Relaxed structures from a DFT study of the reaction SiH2Cl2 → SiH2Cl* + Cl* (dissociative adsorption) on bare Ti(0001)

They can include metastable forms and reference structures, such as a clean host or a free molecule. Learned potentials proposed many of the starting structures, and made any amorphous part.

A slab (Cl2H2SiTi64, net moment 5.5 μB), relaxed in r2SCAN+rVV10 with the first 32 atoms held:
69
Lattice="11.7103 0 0 -5.8552 10.1414 0 0 0 25" pbc="T T F"
Ti 0 1.69 6
Ti 2.928 1.69 6
Ti 5.855 1.69 6
Ti 8.783 1.69 6
Ti -1.464 4.226 6
Ti 1.464 4.226 6
Ti 4.391 4.226 6
Ti 7.319 4.226 6
Ti -2.928 6.761 6
Ti 0 6.761 6
Ti 2.928 6.761 6
Ti 5.855 6.761 6
Ti -4.391 9.296 6
Ti -1.464 9.296 6
Ti 1.464 9.296 6
Ti 4.391 9.296 6
Ti 1.464 0.845 8.313
Ti 4.391 0.845 8.313
Ti 7.319 0.845 8.313
Ti 10.246 0.845 8.313
Ti 0 3.381 8.313
Ti 2.928 3.381 8.313
Ti 5.855 3.381 8.313
Ti 8.783 3.381 8.313
Ti -1.464 5.916 8.313
Ti 1.464 5.916 8.313
Ti 4.391 5.916 8.313
Ti 7.319 5.916 8.313
Ti -2.928 8.451 8.313
Ti 0 8.451 8.313
Ti 2.928 8.451 8.313
Ti 5.855 8.451 8.313
Ti 0.003 6.659 10.636
Ti -1.481 4.18 10.735
Ti 4.404 4.271 10.699
Ti -2.899 6.799 10.749
Ti -1.545 9.338 10.719
Ti 1.528 9.361 10.742
Ti 0.055 1.687 10.776
Ti 3.001 1.672 10.799
Ti 5.847 1.655 10.813
Ti 8.769 1.707 10.77
Ti 7.353 4.223 10.76
Ti 1.464 4.281 10.776
Ti 2.842 6.8 10.845
Ti 5.846 6.762 10.75
Ti -4.417 9.284 10.752
Ti 4.367 9.259 10.775
Ti -0.067 8.306 12.733
Ti 10.252 0.849 12.931
Ti 0.011 3.393 12.944
Ti 2.938 3.409 12.857
Ti 5.811 3.461 12.944
Ti -1.469 5.89 12.901
Ti 7.328 5.931 12.931
Ti 5.87 8.465 12.931
Ti 1.549 0.825 12.963
Ti 8.801 3.401 12.965
Ti 4.392 5.937 12.986
Ti -2.95 8.454 12.979
Ti 7.353 0.88 13.083
Ti 2.887 8.5 13.129
Ti 4.54 0.724 13.159
Ti 1.381 6 13.154
H -0.221 6.847 13.984
Si 0.956 9.172 14.751
Cl 5.819 2.027 14.9
Cl 3.077 6.603 14.927
H 0.775 8.931 16.215

A slab (Cl2H2SiTi64, net moment 6 μB), relaxed in r2SCAN+rVV10 with the first 32 atoms held:
69
Lattice="11.7103 0 0 -5.8552 10.1414 0 0 0 25" pbc="T T F"
Ti 0 1.69 6
Ti 2.928 1.69 6
Ti 5.855 1.69 6
Ti 8.783 1.69 6
Ti -1.464 4.226 6
Ti 1.464 4.226 6
Ti 4.391 4.226 6
Ti 7.319 4.226 6
Ti -2.928 6.761 6
Ti 0 6.761 6
Ti 2.928 6.761 6
Ti 5.855 6.761 6
Ti -4.391 9.296 6
Ti -1.464 9.296 6
Ti 1.464 9.296 6
Ti 4.391 9.296 6
Ti 1.464 0.845 8.313
Ti 4.391 0.845 8.313
Ti 7.319 0.845 8.313
Ti 10.246 0.845 8.313
Ti 0 3.381 8.313
Ti 2.928 3.381 8.313
Ti 5.855 3.381 8.313
Ti 8.783 3.381 8.313
Ti -1.464 5.916 8.313
Ti 1.464 5.916 8.313
Ti 4.391 5.916 8.313
Ti 7.319 5.916 8.313
Ti -2.928 8.451 8.313
Ti 0 8.451 8.313
Ti 2.928 8.451 8.313
Ti 5.855 8.451 8.313
Ti 2.96 1.642 10.743
Ti 0.088 1.745 10.676
Ti 8.695 1.765 10.715
Ti 1.465 4.238 10.723
Ti 4.411 4.202 10.68
Ti -2.919 6.783 10.714
Ti 4.37 9.252 10.739
Ti 5.86 1.61 10.808
Ti -1.505 4.164 10.794
Ti 7.336 4.254 10.802
Ti 0.016 6.732 10.754
Ti 2.903 6.731 10.766
Ti 5.846 6.835 10.842
Ti -4.481 9.302 10.808
Ti -1.484 9.268 10.758
Ti 1.528 9.31 10.776
Ti 10.303 1.008 12.755
Ti 2.934 3.36 12.873
Ti 5.818 3.366 12.933
Ti 4.416 5.774 12.935
Ti -1.492 5.924 12.913
Ti 7.369 5.957 12.93
Ti -2.999 8.446 12.934
Ti 0.025 8.452 12.927
Ti 4.36 0.787 12.97
Ti 1.469 0.892 12.968
Ti 0.019 3.42 12.955
Ti 1.44 5.868 12.95
Ti 2.945 8.313 13.043
Ti 7.412 0.771 13.072
Ti 8.821 3.34 13.114
Ti 5.755 8.595 13.176
H -1.311 2.487 13.986
Si 3.46 10.115 14.726
Cl 7.14 2.611 14.834
Cl 4.539 7.168 14.869
H 9.427 0.198 16.2

A slab (Cl2H2SiTi64, net moment 5.7 μB), relaxed in r2SCAN+rVV10 with the first 32 atoms held:
69
Lattice="11.7103 0 0 -5.8552 10.1414 0 0 0 25" pbc="T T F"
Ti 0 1.69 6
Ti 2.928 1.69 6
Ti 5.855 1.69 6
Ti 8.783 1.69 6
Ti -1.464 4.226 6
Ti 1.464 4.226 6
Ti 4.391 4.226 6
Ti 7.319 4.226 6
Ti -2.928 6.761 6
Ti 0 6.761 6
Ti 2.928 6.761 6
Ti 5.855 6.761 6
Ti -4.391 9.296 6
Ti -1.464 9.296 6
Ti 1.464 9.296 6
Ti 4.391 9.296 6
Ti 1.464 0.845 8.313
Ti 4.391 0.845 8.313
Ti 7.319 0.845 8.313
Ti 10.246 0.845 8.313
Ti 0 3.38 8.313
Ti 2.928 3.38 8.313
Ti 5.855 3.38 8.313
Ti 8.783 3.38 8.313
Ti -1.464 5.916 8.313
Ti 1.464 5.916 8.313
Ti 4.391 5.916 8.313
Ti 7.319 5.916 8.313
Ti -2.928 8.451 8.313
Ti 0 8.451 8.313
Ti 2.928 8.451 8.313
Ti 5.855 8.451 8.313
Ti 8.748 1.717 10.708
Ti 1.43 4.259 10.735
Ti 5.848 6.632 10.687
Ti -0.01 6.773 10.745
Ti -4.281 9.336 10.699
Ti 4.372 9.329 10.707
Ti 0.016 1.658 10.764
Ti 2.871 1.682 10.817
Ti 5.82 1.685 10.805
Ti -1.496 4.209 10.763
Ti 4.326 4.242 10.789
Ti 7.311 4.203 10.764
Ti -2.986 6.781 10.787
Ti 2.974 6.832 10.814
Ti -1.403 9.286 10.795
Ti 1.518 9.293 10.757
Ti 5.983 8.323 12.694
Ti -0.003 3.367 12.937
Ti 2.82 3.386 12.945
Ti -1.463 5.93 12.936
Ti 1.49 5.94 12.94
Ti 4.288 0.83 13.048
Ti 10.104 0.903 12.955
Ti 5.785 3.417 13.009
Ti 8.756 3.36 12.97
Ti 7.33 5.878 12.986
Ti 4.409 5.97 13.026
Ti 0.112 8.445 12.975
Ti -2.885 8.451 12.993
Ti 1.278 0.707 13.084
Ti 7.3 0.83 13.065
Ti 3.019 8.565 13.1
H 8.745 1.736 14.04
H 1.482 9.29 14.078
Si 5.091 9.358 14.688
Cl 5.745 1.734 14.855
Cl 5.104 9.434 16.761
